Computed values

Hf2ZrGeO8 (Pmm2, No. 25) was studied in AM05, where its computed bandgap energy equals 1.06 eV.

Within PBE+D3, the barium calcium gallium oxide BaCaGa4O8 (Imm2, No. 44) (ε_biax = +1% in the (001) plane) is found to have a computed bandgap energy of 3.17 eV.

RuCoAl2 (P21) (+3% biaxial strain in the (100) plane) was studied in r²SCAN, where its computed bandgap energy equals 0.00 eV.

Within r²SCAN+rVV10, Ga3PAsSb (Imm2, No. 44) (constrained to the In3PAsSb lattice) is found to have a computed bandgap energy of 0.00 eV.

Within GGA-PBE, HfVO4 (P-421m) is found to have a computed bandgap energy of 0.00 eV.

MoSTe (R3m, No. 160) (ε_biax = +1.5% in the (0001) plane) was studied in PBE0, where its computed bandgap energy equals 1.39 eV.

Within r²SCAN+D3(BJ), PNbS4 (I-4, No. 82) is found to have a computed bandgap energy of 0.00 eV.

Within HSE06@PBE, the lutetium gallium oxide LuGaO3 (C2/m, No. 12) is found to have a computed bandgap energy of 4.78 eV.

Within HSE06, SnSi3 (Pm) is found to have a computed bandgap energy of 0.68 eV.

Within HSE06@PBE, TaNbO5 (P2/m) (-2.4% biaxial strain in the (001) plane) is found to have a computed bandgap energy of 4.78 eV.

cesium thallium trichloride (CsTlCl3) (Fm-3m, No. 225) (under uniaxial strain of -1% in the [111] direction) was studied in HSE06@PBE, where its computed bandgap energy equals 1.65 eV. Measurements on unstrained CsTlCl3 (perovskite) find an optical gap of 2.5 eV (approximate).

the hafnium zirconium titanium oxide HfZr2TiO8 (P2/m, No. 10) was studied in RPBE, where its computed bandgap energy equals 1.83 eV.